Crystal & Space group & Case & measured & Functional & Remark & Result \\
\hline
HfVS4 & P2/m & - & - & PBE & doubtful: it includes the strain energy of another functional's geometry & formation energy -1.2 eV per atom \\
WVS3Se & #156 & Bi atom occupying a vanadium lattice site (Bi_V), 1 in every 4 substituted & - & HSE03 & - & net spin moment of the cell 4.129 μB; largest spin moment on one atom 1.259 μB \\
magnesium difluoride & P3$_{1}$21 & O replacing F ($\mathrm{O_{F}}$), 16.7% O doping & - & PBEsol & - & net spin moment of the cell 1 μB; largest spin moment on one atom 0.787 μB \\
lead cadmium telluride (PbCdTe$_{2}$) & R-3m & neutral Te on the Cd site ($\mathrm{Te_{Cd}}$), 28-atom supercell, referenced to the pure elements & - & LDA & - & formation energy 1.3 eV \\
Si$_{2}$GeN$_{4}$ & P2$_{1}$/m & O replacing N ($\mathrm{O_{N}}$) (site 2 of 4), substituted fraction x = 1/16 & - & r2SCAN & - & lattice constant a 7.746 Å; lattice constant b 2.975 Å; lattice constant c 7.804 Å; mean distance from the doped site to its 3 nearest neighbours 1.814 Å; change in volume per atom 1.400 % \\
La3Sc & Imm2 & (100) surface, 3.6 Å film & - & PBEsol & - & calculated band gap 0.0 eV \\
CeO2 & I41/amd & (001) surface, 5.9 Å film & CeO2 (Fm-3m): mean surface energy 0.86 J/m² (surface enthalpy, hydrated surface, averaged over facets, calorimetry on nanoparticles) & revTPSS & doubtful: it includes the strain energy of another functional's geometry & surface energy 0.8 J/m² \\
ZrSeTe & P3m1 & - & - & r2SCAN & - & density of states within about 0.2 eV of the Fermi level 0.185 states/eV per atom; mean Fermi velocity 3.995 10⁵ m/s \\
antifluorite dipotassium monosulfide & - & Cl replacing S ($\mathrm{Cl_{S}}$), substituted fraction x = 1/8 & - & PBE & - & lattice constant a 7.542 Å; mean distance from the doped site to its 8 nearest neighbours 3.416 Å; change in volume per atom 3.325 % \\
LaYGeO5 & Pc & - & - & optB88-vdW & doubtful: it includes the strain energy of another functional's geometry & formation energy -3.1 eV per atom \\
ditantalum pentoxide(010) & Cmmm & 19.5 Å thick & Ta2O5 (phase not stated): electron affinity 3.3 eV & r2SCAN & - & electron affinity 4.5 eV \\
tetragonal zirconium(IV) oxide(100) & - & 3.6 Å thick & ZrO2 (tetragonal, P42/nmc): mean surface energy 0.9 J/m² (nanostructure, surface enthalpy, nanocrystalline samples, area from XRD crystallite size, oxide melt solution calorimetry) & PBE & - & surface energy 0.8 J/m² \\